DFT results

[HSE06-D3(BJ)//r²SCAN+rVV10] Si(100)-(2×1), with one F on each dimer atom, etch step F2(g) → F (on a further Si and a further Si) + F (on a further Si), with the surface's Si-Si parted (the first reaction of F2 near the Si-O back bond of (*O)2(*SiF)SiF; O inserted in two of its back bonds), 1.18 nm² cell (remark: not checked against measurements): adsorption energy before reaction (negative if bound) = -0.05 eV, reaction energy (from the separated reactants to the product) = -5.68 eV